DFT results

DFT (r2SCAN) gives Rh_i in 4H-SiC (total magnetization (μB): 0 for q = +3, 1 for q = +2) (remark: this method missed its lab check) a transition level ε(3+/2+) measured from the VBM of 0.32 eV and a transition level ε(3+/2+) measured down from the CBM of 2.29 eV.
rev-vdW-DF2 gives Se on W's site in free-standing monolayer WSe2 (2H) under 2% biaxial tension (remark: such values missed their lab check) a transition level ε(+/0) measured from the VBM of -0.07 eV, a transition level ε(+/0) measured down from the CBM of 1.43 eV, an absolute (+1/0) transition level (vacuum level = 0) of -5.47 eV, a transition level ε(0/-) measured from the VBM of 1.18 eV, a transition level ε(0/-) measured down from the CBM of 0.18 eV and an absolute (0/-1) transition level (vacuum level = 0) of -4.22 eV.
r²SCAN+rVV10 gives C on B's site beside C on N's site in free-standing monolayer h-BN (remark: the electrons may not be bound; such values missed their lab check) a transition level ε(0/-) measured from the VBM of 5.37 eV and an absolute (0/-1) transition level (vacuum level = 0) of -0.67 eV.
DD-RSH-CAM gives Mo_Al in normal spinel MgAl2O4 (remark: less sure for a partly filled d or f shell; the host's gap may be too wide) a transition level ε(3+/2+) measured from the VBM of 1.94 eV, a transition level ε(3+/2+) measured down from the CBM of 7.29 eV, a transition level ε(2+/+) measured from the VBM of 3.08 eV, a transition level ε(2+/+) measured down from the CBM of 6.16 eV, a transition level ε(+/0) measured from the VBM of 4.39 eV and a transition level ε(+/0) measured down from the CBM of 4.84 eV.
r²SCAN+rVV10 + SOC gives In adatom on free-standing monolayer 2H-MoTe2 (remark: such values missed their lab check) a transition level ε(+/0) measured from the VBM of 0.69 eV, a transition level ε(+/0) measured down from the CBM of 0.34 eV, an absolute (+1/0) transition level (vacuum level = 0) of -4.25 eV, a transition level ε(0/-) measured from the VBM of 1.28 eV, a transition level ε(0/-) measured down from the CBM of -0.24 eV and an absolute (0/-1) transition level (vacuum level = 0) of -3.67 eV.
r²SCAN+rVV10 + SOC gives single Pt adatom on a freestanding 1T-PtSe2 monolayer (remark: such values missed their lab check) a transition level ε(+/0) measured from the VBM of 0.08 eV, a transition level ε(+/0) measured down from the CBM of 1.32 eV, an absolute (+1/0) transition level (vacuum level = 0) of -5.67 eV, a transition level ε(0/-) measured from the VBM of 1.30 eV, a transition level ε(0/-) measured down from the CBM of 0.09 eV and an absolute (0/-1) transition level (vacuum level = 0) of -4.45 eV.
hybrid DFT (HSE06) gives B_Si in alpha-quartz SiO2 (space group P3221, trigonal) (spin state with total moment 2 μB for defect charge +1 and 1 μB for defect charge 0, metastable form of the defect at charge 0) (remark: the same atoms are lower as another defect) a transition level ε(+/0) measured from the VBM of 0.41 eV and a transition level ε(+/0) measured down from the CBM of 7.41 eV.
hybrid DFT (HSE06) predicts that In_Sn point defect in unsupported puckered 2D SnS (remark: such values missed their lab check) has a transition level ε(+/-) measured from the VBM of 1.07 eV, a transition level ε(+/-) measured down from the CBM of 1.16 eV and an absolute (+1/-1) transition level (vacuum level = 0) of -4.14 eV.
r²SCAN+rVV10 gives niobium atom replacing sulfur in a free-standing 2H-MoS2 monolayer (remark: such values missed their lab check) a transition level ε(+/0) measured from the VBM of 0.73 eV, a transition level ε(+/0) measured down from the CBM of 1.04 eV, an absolute (+1/0) transition level (vacuum level = 0) of -5.43 eV, a transition level ε(0/-) measured from the VBM of 2.00 eV, a transition level ε(0/-) measured down from the CBM of -0.23 eV and an absolute (0/-1) transition level (vacuum level = 0) of -4.16 eV.
r²SCAN+rVV10 + SOC gives Si substituting for Sn in free-standing monolayer 1T-SnS2 (remark: one charge is never the lowest in HSE06 (negative U); such values missed their lab check) a transition level ε(2+/+) measured from the VBM of 0.31 eV, a transition level ε(2+/+) measured down from the CBM of 1.64 eV, an absolute (+2/+1) transition level (vacuum level = 0) of -6.80 eV, a transition level ε(+/0) measured from the VBM of -0.40 eV, a transition level ε(+/0) measured down from the CBM of 2.36 eV and an absolute (+1/0) transition level (vacuum level = 0) of -7.51 eV.
G0W0@r²SCAN + r²SCAN relaxation energies gives N_O in t-ZrO2 (remark: an unsure finite-size correction; the host's gap may be too narrow; not converged with the cell's size; not checked against measurements) a transition level ε(5+/4+) measured from the VBM of 1.31 eV.
hybrid DFT (HSE06) gives B_i in hexagonal MoSi2 (remark: an unsure finite-size correction; a lower state may be missing; a charge may not be stable; this method missed its lab check) a transition level ε(3+/2+) measured from the VBM of 0.32 eV, a transition level ε(3+/2+) measured down from the CBM of 0.22 eV, a transition level ε(2+/+) measured from the VBM of 0.37 eV, a transition level ε(2+/+) measured down from the CBM of 0.16 eV, a transition level ε(+/-) measured from the VBM of 0.47 eV and a transition level ε(+/-) measured down from the CBM of 0.07 eV.